Simulation summary

PET-MAD-S 1.6 (machine-learned potential) gives the (100) surface of PbSnSTe [Pmmn] (6.5 Å film) a surface energy of 0.50 J/m2.